DFT results

Hf₂V₂SiGe (Cmcm) was studied in DFT-LDA, where its theoretical electronic band gap equals 0.00 eV.

Within AM05, Hf2ZrCrN4 (Pmmm) is found to have a theoretical electronic band gap of 0.00 eV.

Within HSE, a (100)-oriented Ge₉C surface (Imm2) (3.8 Å film) is found to have a theoretical electronic band gap of 1.15 eV.

Within HSE, a (11-20) film of GdPtP (about 10 Å thick) is found to have a theoretical electronic band gap of 0.00 eV.